Simulation summary

According to r²SCAN+rVV10, sulfuryl fluoride (space group P4_12_12, No. 92) has a mean Bader charge (S) of 4.07 e, a mean Bader charge (O) of -1.33 e and a mean Bader charge (F) of -0.71 e.